Computed values

zinc-blende CdTe, interstitial F; DD-RSH-CAM; distance from the F atom to its nearest neighbour, Te (charge +1): 2.04 Å; distance from the F atom to its nearest neighbour, Cd (charge -1): 2.46 Å